Relaxed structures from a DFT study of these cases:
- Mg on Ga's site with added H near the interface of Al2O3 on Al0.25Ga0.75N(0001)
- Mg on Ga's site near the interface of Al2O3 on Al0.25Ga0.75N(0001)

They can include metastable forms and reference structures, such as a clean host or a free molecule. Learned potentials proposed many of the starting structures, and made any amorphous part.

A periodic cell (Al71Ga55H5MgN75O79), relaxed in r2SCAN:
286
Lattice="11.4785 0 0 -0.4415 11.47 0 -0.3357 -0.4538 23.5157" pbc="T T T"
N 3.492 0.889 0.009
N 5.579 3.18 0.031
N 8.723 2.402 0.141
N 2.531 4 0.114
N 10.948 4.798 0.103
N 7.845 5.497 0.058
N 0.801 10.092 0.055
N 0.356 1.688 0.184
N 4.713 6.291 0.192
N 6.921 8.596 0.177
N 3.95 9.331 0.244
N 6.535 0.168 0.305
N 1.736 7.084 0.27
N 10.041 7.847 0.32
N 9.112 10.925 0.321
Al 5.175 1.461 0.72
Ga 2.181 2.181 0.716
Ga 10.474 3.01 0.739
Ga 7.349 3.722 0.679
Ga 2.568 10.626 0.746
Ga 4.323 4.466 0.758
Ga 1.219 5.253 0.79
Ga 9.571 6.002 0.802
Ga 6.54 6.765 0.77
Al 3.491 7.575 0.831
Ga 0.354 8.354 0.844
Al 5.666 9.841 0.849
Ga 10.954 11.346 0.789
Al 8.281 0.724 0.87
Ga 8.666 9.095 0.891
N 8.235 0.691 2.747
N 5.169 1.397 2.665
N 2.151 2.169 2.692
N 10.513 2.974 2.694
N 7.396 3.73 2.678
N 4.315 4.491 2.718
N 1.24 5.301 2.742
N 6.523 6.8 2.723
N 3.405 7.561 2.717
N 5.657 9.899 2.735
N 2.554 10.673 2.707
N 10.945 11.38 2.731
N 9.612 6.017 2.756
N 0.394 8.308 2.79
N 8.721 9.096 2.807
Al 6.5 0.189 3.331
Al 3.443 0.935 3.328
Ga 0.362 1.704 3.344
Ga 8.733 2.481 3.346
Ga 5.639 3.196 3.313
Ga 2.549 3.976 3.333
Ga 7.831 5.505 3.35
Ga 4.757 6.283 3.341
Al 1.693 7.038 3.345
Ga 3.868 9.366 3.334
Ga 10.951 4.749 3.371
Ga 10.059 7.81 3.375
Ga 6.945 8.582 3.391
Ga 0.808 10.131 3.364
Ga 9.159 10.901 3.374
N 6.519 0.183 5.232
N 3.404 0.895 5.248
N 1.69 7.024 5.239
N 0.311 1.725 5.306
N 8.785 2.486 5.305
N 5.647 3.214 5.272
N 2.548 3.973 5.289
N 10.937 4.708 5.328
N 7.814 5.549 5.3
N 4.805 6.311 5.3
N 10.039 7.854 5.336
N 6.978 8.565 5.335
N 3.834 9.388 5.288
N 0.827 10.149 5.313
N 9.169 10.858 5.32
Ga 0.383 8.344 5.809
Ga 11.376 -0.077 5.946
Ga 8.281 0.691 5.92
Ga 5.174 1.432 5.895
Ga 2.096 2.19 5.937
Al 10.505 2.964 5.944
Ga 7.416 3.74 5.912
Ga 4.324 4.506 5.884
Ga 1.229 5.251 5.938
Ga 9.609 6.023 5.926
Al 6.539 6.811 5.902
Ga 3.446 7.578 5.9
Al 8.715 9.114 5.923
Ga 5.629 9.873 5.905
Al 2.549 10.633 5.914
H -0.159 7.422 7.748
N 5.139 1.442 7.847
N 4.272 4.493 7.828
N 9.633 5.975 7.845
N 6.556 6.815 7.792
N 0.462 8.238 7.791
N 8.637 9.211 7.777
N 2.524 10.576 7.821
N -0.076 -0.07 7.912
N 8.264 0.743 7.878
N 2.052 2.216 7.918
N 10.503 2.893 7.856
N 7.428 3.7 7.866
N 1.268 5.222 7.921
N 3.488 7.616 7.856
N 5.544 9.899 7.852
Ga 5.625 3.229 8.437
Ga 4.8 6.286 8.413
Ga 6.923 8.656 8.431
Ga 6.492 0.203 8.495
Ga 3.382 0.907 8.507
Al 0.324 1.678 8.539
Al 8.746 2.464 8.462
Al 2.578 3.955 8.475
Ga 10.904 4.717 8.511
Ga 7.861 5.514 8.46
Ga 1.807 7 8.534
Al 3.846 9.379 8.471
Ga 9.149 10.906 8.498
Mg 9.78 7.835 8.626
Ga 0.772 10.099 8.552
N 8.777 2.469 10.348
N 4.776 6.276 10.334
N 5.604 3.267 10.375
N 2.656 3.973 10.387
N 7.821 5.537 10.419
N 6.934 8.701 10.377
N 3.85 9.41 10.368
N 6.454 0.205 10.459
N 3.361 0.88 10.478
N 0.301 1.671 10.491
N 10.882 4.689 10.486
N 1.706 7.024 10.489
N 0.839 10.025 10.496
N 9.203 10.885 10.455
N 10.055 7.759 10.581
Ga 7.407 3.719 10.918
Ga 1.236 5.191 10.897
Ga 5.119 1.511 11.027
Al 10.459 2.925 11.048
Al 4.386 4.559 10.985
Ga 6.514 6.867 10.96
Ga 3.509 7.595 10.988
Al 5.593 9.908 10.991
Ga 8.271 0.69 11.067
Ga 2.08 2.223 11.065
Ga 8.743 9.114 11.056
Al 2.546 10.59 11.112
Ga -0.072 -0.191 11.189
Ga 9.546 6.011 11.207
Ga 0.326 8.237 11.171
H 8.286 0.698 12.601
O 4.746 4.761 12.746
O 1.173 4.994 12.728
O 6.602 7.341 12.73
O 5.335 9.9 12.732
O 4.732 2.023 12.848
O 7.34 3.365 12.753
O 3.878 7.471 12.788
O 10.409 2.973 12.875
O 9.038 8.99 12.883
O 2.588 10.779 12.907
O 1.869 2.424 12.985
O 8.99 6.092 13.039
O -0.244 10.719 12.991
O 0.255 7.88 13.085
Al 5.695 3.385 13.624
Al 8.156 7.637 13.576
Al 0.514 3.566 13.675
Al 5.327 8.285 13.704
Al 8.763 2.848 13.753
Al 3.995 6.021 13.809
Al 0.845 6.37 13.801
Al 4.167 10.729 13.832
Al 3.317 2.172 13.986
Al 10.574 9.187 13.971
Al 1.141 11.159 14.188
O 8.691 1.275 14.625
O -0.359 5.338 14.601
O 2.415 6.162 14.665
O 5.545 0.396 14.817
O 4.144 3.548 14.84
Al 9.337 5.694 14.813
O 6.962 8.552 14.772
O 5.107 6.762 14.925
O 4.243 9.3 14.868
O 3.098 0.694 14.994
O 9.611 7.595 15.003
O 0.438 0.809 15.053
O 6.685 2.909 15.087
O 9.03 3.941 15.066
O 0.757 9.663 15.134
O 9.489 10.191 15.152
Al 10.169 0.446 15.264
Al 7.045 1.082 15.437
O 0.876 3.353 15.406
O 7.528 5.845 15.542
Al 8.005 9.541 15.855
Al 6.511 7.226 16.023
Al 7.498 4.13 16.188
Al -0.105 4.738 16.336
Al 4.511 0.756 16.354
Al 2.362 6.354 16.431
O 7.263 11.008 16.414
Al 0.559 1.928 16.553
Al 4.351 3.867 16.584
Al 4.033 9.031 16.559
O 2.518 8.103 16.741
O 10.315 1.281 16.785
O 9.755 5.688 16.825
Al 0.996 9.121 16.78
O 0.744 6.144 16.881
Al 9.655 7.472 16.915
O 6.149 1.343 17.039
O 7.992 8.167 16.993
O 3.814 2.271 17.127
O 5.93 4.421 17.231
O 5.311 7.946 17.227
O 3.272 5.117 17.297
O 10.817 8.775 17.307
O 3.952 10.663 17.297
O -0.203 3.409 17.552
O 8.488 3.701 17.674
Al 7.159 0.294 17.936
O 1.513 1.322 17.991
Al 9.612 2.385 17.954
O 1.575 9.812 18.369
Al 9.079 5.247 18.559
O 8.485 1.11 18.653
Al 3.271 2.237 18.81
O 9.727 7.118 18.869
Al 5.067 7.581 18.948
Al 10.277 9.207 18.978
Al 1.521 -0.081 19.102
Al 5.89 4.545 19.052
O 5.899 10.707 19.089
O 2.105 3.591 19.209
Al 2.924 5.22 19.243
O 8.681 10.022 19.203
Al 4.083 10.572 19.214
O -0.632 10.922 19.183
Al 0.279 3.361 19.335
O 4.648 5.918 19.31
O 3.744 8.732 19.267
O 1.688 6.563 19.358
O 3.4 0.53 19.47
O 10.558 2.061 19.483
O 4.788 3.189 19.525
O 10.644 4.841 19.5
Al 1.947 8.367 19.525
Al 9.846 0.39 19.561
O 7.526 5.128 19.572
Al -0.179 6.575 19.692
Al 7.107 9.602 19.715
O 6.5 8.007 19.801
O 0.122 8.431 19.954
O 1.582 -0.342 21.019
O 6.707 1.986 21.211
O 0.543 3.521 21.217
O 3.037 5.038 21.171
O 3.984 10.532 21.188
O 9.289 0.525 21.286
O 2.048 8.588 21.345
O 3.402 2.204 21.424
Al 5.223 2.848 21.413
O 5.79 4.673 21.414
Al 3.182 0.378 21.545
O 8.927 3.764 21.462
Al 7.587 5.046 21.507
O 10.82 6.289 21.457
O 7.227 9.677 21.488
O 8.017 6.842 21.6
O 4.821 7.557 21.589
O 10.015 9.197 21.613
Al 0.471 9.517 21.622
Al 2.235 3.553 21.748
Al 10.587 4.464 21.7
Al 6.623 7.991 21.748
Al 8.328 2.035 21.76
Al 4.466 5.81 21.84
Al 3.671 8.922 21.895
Al 9.627 7.459 22.009
Al 8.739 10.394 22.019
H 0.017 1.216 22.678
H 6.226 -0.303 22.795
H 1.362 6.653 22.765

A periodic cell (Al71Ga55H5MgN75O79), relaxed in HSE06:
286
Lattice="11.4785 0 0 -0.4415 11.47 0 -0.3357 -0.4538 23.5157" pbc="T T T"
N 3.487 0.888 0.014
N 5.573 3.183 0.04
N 2.526 4.002 0.119
N 10.947 4.798 0.121
N 7.841 5.498 0.07
N 0.798 10.093 0.065
N 0.353 1.685 0.204
N 8.72 2.401 0.155
N 4.707 6.294 0.206
N 6.917 8.597 0.187
N 6.531 0.166 0.319
N 1.73 7.085 0.285
N 10.037 7.847 0.327
N 3.943 9.331 0.254
N 9.111 10.924 0.329
Al 5.17 1.461 0.727
Ga 2.179 2.182 0.725
Ga 7.345 3.723 0.69
Ga 10.473 3.008 0.757
Ga 4.316 4.467 0.768
Ga 1.219 5.258 0.81
Ga 9.568 6.005 0.816
Ga 6.535 6.767 0.783
Ga 2.561 10.627 0.761
Ga 10.953 11.342 0.811
Al 8.279 0.721 0.884
Al 3.481 7.576 0.851
Ga 0.349 8.355 0.861
Ga 8.664 9.095 0.904
Al 5.661 9.838 0.863
N 5.165 1.396 2.67
N 2.147 2.172 2.699
N 10.51 2.973 2.708
N 7.392 3.73 2.687
N 4.309 4.492 2.725
N 6.517 6.8 2.735
N 3.392 7.562 2.736
N 5.653 9.893 2.747
N 2.544 10.67 2.72
N 8.235 0.685 2.76
N 1.234 5.304 2.76
N 9.607 6.018 2.768
N 0.384 8.308 2.799
N 8.72 9.09 2.819
N 10.943 11.372 2.751
Al 6.496 0.185 3.336
Al 3.436 0.933 3.333
Ga 5.633 3.196 3.317
Ga 2.543 3.978 3.345
Ga 3.861 9.368 3.346
Ga 0.359 1.699 3.353
Ga 8.729 2.478 3.353
Ga 10.943 4.75 3.386
Ga 7.828 5.506 3.362
Ga 4.748 6.285 3.351
Al 1.675 7.047 3.381
Ga 10.062 7.808 3.407
Ga 6.948 8.58 3.407
Ga 0.802 10.115 3.402
Ga 9.158 10.89 3.394
N 6.516 0.181 5.237
N 3.4 0.899 5.25
N 0.31 1.721 5.31
N 8.779 2.48 5.311
N 5.64 3.214 5.275
N 2.542 3.975 5.296
N 10.926 4.705 5.342
N 7.808 5.545 5.312
N 4.793 6.313 5.308
N 1.663 7.034 5.277
N 3.833 9.388 5.296
N 0.821 10.129 5.343
N 9.168 10.845 5.342
N 10.029 7.841 5.358
N 6.978 8.563 5.353
Ga 8.281 0.684 5.919
Ga 5.171 1.43 5.892
Ga 2.093 2.192 5.939
Al 10.502 2.956 5.943
Ga 7.411 3.736 5.913
Ga 4.317 4.507 5.885
Ga 1.22 5.253 5.947
Al 6.53 6.806 5.906
Ga 3.428 7.581 5.912
Ga 5.625 9.87 5.908
Al 2.547 10.634 5.919
Ga 11.386 -0.083 5.957
Ga 9.602 6.022 5.956
Ga 0.348 8.328 5.97
Al 8.722 9.096 5.955
N 5.155 1.448 7.845
N 4.269 4.494 7.828
N 6.537 6.806 7.797
N 8.687 9.161 7.826
N 2.574 10.622 7.82
N -0.058 -0.056 7.919
N 8.271 0.727 7.879
N 2.058 2.226 7.92
N 10.503 2.882 7.855
N 7.42 3.691 7.867
N 1.256 5.22 7.928
N 9.606 5.944 7.876
N 3.456 7.617 7.866
N 0.414 8.331 7.898
N 5.564 9.887 7.857
Al 8.746 2.457 8.445
Ga 5.621 3.231 8.426
Ga 7.847 5.511 8.447
Ga 4.769 6.293 8.403
Ga 6.948 8.633 8.409
Ga 6.496 0.196 8.484
Ga 3.397 0.925 8.498
Al 0.332 1.678 8.531
Al 2.573 3.967 8.47
Ga 10.905 4.702 8.482
Ga 1.693 7.055 8.482
Mg 10.044 7.807 8.526
Al 3.848 9.38 8.454
Ga 0.82 10.09 8.512
Ga 9.178 10.897 8.47
N 8.776 2.476 10.336
N 4.785 6.267 10.329
N 5.596 3.263 10.369
N 2.656 3.973 10.387
N 7.801 5.52 10.414
N 6.903 8.697 10.365
N 3.845 9.413 10.36
N 9.214 10.909 10.439
N 6.457 0.208 10.456
N 3.371 0.894 10.474
N 0.31 1.665 10.493
N 10.893 4.662 10.472
N 1.733 7.007 10.475
N 0.866 10.056 10.499
N 10.083 7.735 10.704
Ga 7.388 3.699 10.905
Ga 1.243 5.188 10.884
Ga 8.268 0.712 11.045
Ga 5.12 1.513 11.02
Al 10.465 2.903 11.035
Al 4.384 4.556 10.98
Ga 6.509 6.856 10.957
Ga 3.528 7.588 10.957
Ga 8.633 9.207 10.995
Al 5.569 9.918 10.977
Ga 2.088 2.226 11.058
Ga 0.487 8.279 11.15
Al 2.564 10.615 11.104
Ga -0.054 -0.188 11.179
Ga 9.522 5.865 11.176
H 9.98 7.871 11.724
H 8.313 0.714 12.587
O 7.334 3.361 12.743
O 4.74 4.757 12.748
O 1.156 4.987 12.716
O 6.612 7.348 12.721
O 5.332 9.91 12.722
O 4.739 2.017 12.844
O 3.891 7.479 12.767
O 9.065 8.949 12.811
O 10.404 2.97 12.864
O 2.593 10.787 12.904
O 1.879 2.424 12.985
O 9.014 6.101 13.009
O -0.239 10.718 12.988
O 0.266 7.88 13.053
Al 5.692 3.378 13.624
Al 8.156 7.634 13.573
Al 8.754 2.846 13.745
Al 0.514 3.555 13.661
Al 5.328 8.296 13.689
Al 4.006 6.038 13.791
Al 0.849 6.364 13.788
Al 4.167 10.737 13.833
Al 3.327 2.159 13.981
Al 10.596 9.203 13.972
Al 1.144 11.157 14.187
O 8.692 1.276 14.617
O -0.36 5.354 14.593
O 2.424 6.166 14.644
O 5.549 0.401 14.817
O 4.157 3.522 14.845
Al 9.342 5.699 14.804
O 6.973 8.564 14.751
O 5.115 6.781 14.908
O 4.253 9.307 14.864
O 3.105 0.683 14.99
O 9.026 3.951 15.045
O 9.603 7.608 14.976
O 0.442 0.8 15.059
O 6.699 2.91 15.079
O 0.742 9.651 15.124
O 9.478 10.199 15.11
Al 10.17 0.452 15.258
Al 7.05 1.084 15.434
O 0.849 3.35 15.394
O 7.53 5.856 15.523
Al 8.012 9.543 15.84
Al 6.515 7.239 16.007
Al 7.505 4.139 16.178
Al -0.107 4.741 16.325
Al 4.521 0.753 16.356
Al 2.368 6.35 16.415
O 7.278 11.01 16.405
Al 0.555 1.93 16.555
Al 4.358 3.857 16.588
Al 4.035 9.031 16.555
O 2.519 8.103 16.719
O 10.314 1.29 16.774
O 9.754 5.692 16.804
Al 0.991 9.106 16.774
O 0.748 6.148 16.853
Al 9.65 7.471 16.913
O 6.16 1.334 17.033
O 7.991 8.17 16.971
O 3.823 2.263 17.137
O 5.936 4.417 17.228
O 5.314 7.946 17.22
O 3.273 5.112 17.284
O 10.805 8.78 17.298
O 3.956 10.66 17.296
O -0.197 3.414 17.548
O 8.498 3.708 17.661
Al 7.169 0.286 17.93
O 1.51 1.323 17.991
Al 9.617 2.389 17.95
O 1.562 9.803 18.359
O 8.493 1.107 18.644
Al 9.082 5.245 18.557
Al 3.272 2.238 18.819
O 9.724 7.109 18.85
Al 5.064 7.587 18.945
Al 10.281 9.218 18.975
Al 1.523 -0.084 19.099
Al 5.889 4.549 19.054
O 5.902 10.708 19.087
O 2.105 3.593 19.212
Al 2.926 5.221 19.245
O 8.681 10.02 19.211
Al 4.082 10.57 19.216
O -0.634 10.929 19.183
Al 0.277 3.37 19.336
O 4.647 5.922 19.296
O 3.736 8.733 19.256
O 1.681 6.563 19.352
O 3.396 0.525 19.466
O 10.556 2.067 19.478
O 4.786 3.198 19.53
O 10.644 4.846 19.485
Al 1.939 8.367 19.527
Al 9.845 0.397 19.567
O 7.529 5.119 19.573
Al -0.189 6.573 19.692
Al 7.107 9.608 19.729
O 6.487 8.02 19.808
O 0.112 8.426 19.951
O 1.581 -0.348 21.016
O 6.709 2.008 21.222
O 0.542 3.536 21.216
O 3.042 5.04 21.171
O 3.975 10.528 21.187
O 9.282 0.528 21.29
O 2.041 8.588 21.343
O 3.398 2.203 21.422
Al 5.22 2.859 21.425
O 5.786 4.684 21.42
O 8.93 3.768 21.477
Al 7.584 5.046 21.519
O 10.801 6.285 21.453
O 7.231 9.676 21.497
Al 3.177 0.375 21.551
O 8.009 6.845 21.605
O 4.814 7.559 21.596
O 10.017 9.197 21.621
Al 0.469 9.52 21.634
Al 10.586 4.465 21.725
Al 8.324 2.041 21.778
Al 2.235 3.558 21.752
Al 6.616 7.994 21.76
Al 4.462 5.814 21.857
Al 3.662 8.922 21.905
Al 9.619 7.46 22.018
Al 8.742 10.396 22.028
H 0.009 1.209 22.7
H 6.226 -0.309 22.811
H 1.362 6.656 22.782
